Calculated properties

surface reaction RuF(ads) + H(ads) → Ru(ads) + HF(ads) on RuAl(110), Al/Ru-terminated / optB88-vdW//rev-vdW-DF2 (remark: this method puts whole depositions too far uphill) / reaction energy (each species adsorbed separately): 1.47 eV
reaction Al(CH3CH(CH2)CH3)3I* + ZrI3* → Al(CH3CH(CH2)CH3)2I* + Zr(CH3CH(CH2)CH3)I3* on Al-terminated D023-ZrAl3(110) / RPBE//rev-vdW-DF2 (remark: this method puts whole depositions too far uphill; an adsorbate has partly split) / reaction energy (each species adsorbed separately): 0.03 eV
SiHCl₃* → SiHCl₂* + Cl* elementary reaction on Si-terminated Mo₃Si ((110) facet) with an Cl precoverage of 8.9 per nm², slab cell with a surface area of 1.35 nm² / RPBE//rev-vdW-DF2 (remark: not checked against measurements; the layer rearranges into a higher form than its reference, and a lower one may exist) / reaction energy (each species adsorbed separately): 3.94 eV
otherwise clean Si(001)-2×1, with its top layer of Ge, reaction SiHCl2* → SiCl2* + H* (decomposition of an adsorbed fragment; the group's H moves to a surface Ge atom that is two bonds from its site) at the two atoms of one dimer (Ge-SiHCl2 and Ge-H), 2.36 nm² cell / RPBE//r²SCAN+rVV10 (remark: not checked against measurements; a bare dimer is flat rather than buckled in some state; the reference surface relaxed to a lower form) / reaction energy: 1.00 eV / reaction energy (to the product, at the best site found): -0.15 eV
the reaction HCOOH* → HCO* + OH* on Ru(0001) precovered with 5.9 CO per nm², 1.02 nm² cell / r²SCAN+rVV10//rev-vdW-DF2 (remark: not checked against measurements; an adsorbed state may be short-lived) / reaction energy (each species adsorbed separately): -0.44 eV
bare β-Si3N4(0001), reaction SiH2(NEt2)2 → SiH2(NEt2)* + NEt2* (dissociative adsorption), A_cell = 1.50 nm² / r²SCAN+rVV10 (remark: not checked against measurements) / reaction energy (from the separated reactants to the product, at the best site found): -4.77 eV
adsorbate-free Cu(111), reaction OH* → O* + H* (ligand's decomposition on a metal; following H2O → OH* + H), in-plane supercell area 0.88 nm² / rev-vdW-DF2//r²SCAN+rVV10 (remark: not checked against measurements) / reaction energy: 0.69 eV / reaction energy (to the product, at the best site found): 0.61 eV
reaction chd* → cyclo[CH2CHCHCHCHCH]* + H* on Si/Ti-terminated C54-TiSi2(131) (axes a < b < c), chd: 1,3-cyclohexadiene / r²SCAN+rVV10//rev-vdW-DF2 (remark: not checked against measurements) / reaction energy (each species adsorbed separately): 0.16 eV